Simulation summary

r2SCAN+rVV10 run on Ba4BiNTe (space group I4mm) finished: mass per unit volume = 5.77 g/cm³, energy relative to competing phases = 49 meV atom⁻¹, crystal binding energy relative to isolated atoms = 4.01 eV atom⁻¹
r2SCAN+rVV10 run on Br5HgTl3 (space group P4/mmm) finished: mass per unit volume = 7.31 g/cm³, energy relative to competing phases = 28 meV atom⁻¹, crystal binding energy relative to isolated atoms = 2.50 eV atom⁻¹
r²SCAN run on SrZn(CN2)2 (space group Cmcm) finished: mass per unit volume = 3.38 g/cm³, energy relative to competing phases = -4 meV atom⁻¹, crystal binding energy relative to isolated atoms = 5.28 eV atom⁻¹
r2SCAN+rVV10 run on PrPd2In7 (space group I4/mmm) finished: mass per unit volume = 8.33 g/cm³, energy relative to competing phases = -5 meV atom⁻¹, density of states at the Fermi level = 0.29 per eV per atom